At the r²SCAN level, MgMnSeS (space group Pna2<sub>1</sub>) shows a magnetic moment per atom of 0.00 μB/atom.